Calculations on a Ga atom (bonded to 4 O; 3.84 Å from the defect) at interstitial H (charge -1; as a hydroxyl; nearest metals Zn at 2.5 Å, In at 2.7 Å, Ga at 2.9 Å, In at 3.0 Å and In at 3.0 Å) in amorphous InGaZnO4 quenched at 270 K/ps with DFT-r2SCAN (remark: such values missed their lab check; a learned potential made the glass; it may ionize in a larger cell; metals trap two of the electrons, and in HSE06 such forms are almost never as stable as charge +1) yield a ⁷¹Ga QCC (C_Q) of 14.7 MHz and an asymmetry parameter of the nuclear quadrupole interaction of 0.06.